Calculated properties

orthorhombic AlSn3Cu2 (space group Fmm2, No. 42)
functional: PBEsol
N(E) within ~0.2 eV of EF: 0.369 states/eV per atom

MAX-phase Mo2GaC
functional: LDA
N(E) within ~0.2 eV of EF: 0.574 states/eV per atom

Zn2SbTe (space group Amm2)
functional: HSE06
N(E) within ~0.2 eV of EF: 0.268 states/eV per atom
Fermi-surface average of vF: 9.675 10⁵ m/s

CrB-type scandium monosilicide (space group Cmcm, No. 63), -3% uniaxial strain along [010], other dimensions held
functional: HSE06
N(E) within ~0.2 eV of EF: 0.401 states/eV per atom
Fermi-surface average of vF: 5.634 10⁵ m/s
ΔE vs. the undeformed cell: 13.97 meV per atom
tension-positive uniaxial stress: -8.617 GPa

orthorhombic Ag3Al (space group Cmmm, No. 65), on the lattice of Zn3Al
functional: vdW-DF-cx
N(E) within ~0.2 eV of EF: 0.270 states/eV per atom

WV2S6 (space group R-3)
functional: v2-sregTM
N(E) within ~0.2 eV of EF: 0.666 states/eV per atom

orthorhombic ordered Zr0.5Ti0.5Si (space group Amm2, No. 38)
functional: LDA
N(E) within ~0.2 eV of EF: 0.342 states/eV per atom
Fermi-surface average of vF: 3.701 10⁵ m/s

tetragonal Ag2CuIn (space group P4/mmm, No. 123)
functional: LDA
N(E) within ~0.2 eV of EF: 0.277 states/eV per atom
Fermi-surface average of vF: 11.88 10⁵ m/s
VRH shear modulus G: 31.72 GPa
Young's modulus (Voigt–Reuss–Hill average): 87.97 GPa
elastic stiffness constant C11: 149.5 GPa
elastic stiffness constant C12: 130.4 GPa

cubic BaPt4Al (space group F-43m, No. 216)
functional: SCAN+rVV10
N(E) within ~0.2 eV of EF: 0.282 states/eV per atom

trigonal YScCS (space group P-3m1, No. 164)
functional: PBEsol
N(E) within ~0.2 eV of EF: 0.080 states/eV per atom
VRH shear modulus G: 83.97 GPa
Young's modulus (Voigt–Reuss–Hill average): 204.8 GPa
elastic stiffness constant C11: 227.3 GPa
elastic stiffness constant C12: 68.34 GPa
elastic stiffness constant C13: 61.83 GPa

PdNiGe (space group P4/nmm), +1% uniaxial strain along [110]
functional: TASK
N(E) within ~0.2 eV of EF: 0.152 states/eV per atom

monoclinic Au2AgZn (space group C2/m, No. 12)
functional: r²SCAN+rVV10
N(E) within ~0.2 eV of EF: 0.270 states/eV per atom
Fermi-surface average of vF: 11.13 10⁵ m/s